Calculated properties

1. tetragonal Pb$_{5}$MgO$_{6}$ [No. 99], at 3 GPa: r²SCAN+rVV10 lattice constant a 3.965 Å, lattice constant c 13.15 Å, density 9.285 g/cm³, mean distance to the nearest neighbour 2.231 Å, mean distance from the Pb site to its 4 nearest neighbours 2.310 Å
2. rhombohedral AlRu$_{4}$Nb$_{2}$Ti [No. 166], +2% biaxial strain in the (0001) plane: r2SCAN meta-GGA lattice constant a 4.455 Å, lattice constant c 21.17 Å, density 9.104 g/cm³, mean distance to the nearest neighbour 2.635 Å, shortest distance from Al to its first shell of neighbours 2.650 Å, longest distance from Al to its first shell of neighbours 2.723 Å
3. Sc3Co2Al4 [P-6], spins alternating (0001) planes: r2SCAN meta-GGA lattice constant a 7.270 Å, lattice constant c 3.239 Å, density 4.040 g/cm³, mean distance to the nearest neighbour 2.552 Å
4. monoclinic ZnCu$_{2}$GeS$_{3}$Te [No. 8], P1 order with 50% unlike pairs: r2SCAN meta-GGA lattice constant a 7.653 Å, lattice constant b 7.787 Å, lattice constant c 6.694 Å, density 4.960 g/cm³, mean distance to the nearest neighbour 2.326 Å
5. tetragonal Cu$_{5}$Ag$_{2}$ [No. 139]: r2SCAN meta-GGA lattice constant a 2.786 Å, lattice constant c 23.70 Å, density 9.632 g/cm³, mean distance to the nearest neighbour 2.537 Å
6. Mg4In3Ga [P4/mmm]: r2SCAN meta-GGA lattice constant a 3.179 Å, lattice constant c 17.09 Å, density 4.919 g/cm³, mean distance to the nearest neighbour 3.067 Å
7. orthorhombic Nb$_{2}$O$_{5}$ [No. 62]: DFT (PBEsol) lattice constant a 10.26 Å, lattice constant b 3.786 Å, lattice constant c 10.02 Å, density 4.541 g/cm³, mean distance to the nearest neighbour 1.849 Å [experiment: Nb2O5 (phase not stated): density 4.47 g/cm³ (given as specific gravity)]
8. monoclinic Mo$_{4}$ZrHfO$_{16}$ [No. 6]: r2SCAN meta-GGA lattice constant a 7.315 Å, lattice constant b 5.891 Å, lattice constant c 9.168 Å, density 3.823 g/cm³, mean distance to the nearest neighbour 1.784 Å, β of the conventional cell 90.04 °
9. triclinic Si$_{2}$S$_{3}$Se [No. 1], Cm order: HSE06+D3 lattice constant a 5.638 Å, lattice constant b 5.608 Å, lattice constant c 6.505 Å, density 2.356 g/cm³, mean distance to the nearest neighbour 2.151 Å
10. orthorhombic Sn$_{2}$PdBa [No. 63]: r2SCAN meta-GGA lattice constant a 4.463 Å, lattice constant b 12.88 Å, lattice constant c 7.744 Å, density 7.183 g/cm³, mean distance to the nearest neighbour 2.958 Å, shortest distance from Pd to another atom 2.777 Å
11. tetragonal PtS [No. 84]: HSE06 hybrid DFT lattice constant a 6.426 Å, lattice constant c 6.593 Å, density 11.09 g/cm³, mean distance to the nearest neighbour 2.317 Å, shortest distance from S to its first shell of neighbours 2.306 Å, longest distance from S to its first shell of neighbours 2.344 Å [experiment: PtS (cooperite, P42/mmc): density 10.254 g/cm³ (X-ray)]
12. NbMo2S3Se3 [P3m1], +0.5% uniaxial strain along [1-100]: r²SCAN+D3(BJ) lattice constant a 3.300 Å, lattice constant c 18.73 Å, density 5.827 g/cm³, mean distance to the nearest neighbour 2.467 Å, shortest distance from S to its first shell of neighbours 2.420 Å, longest distance from S to its first shell of neighbours 2.447 Å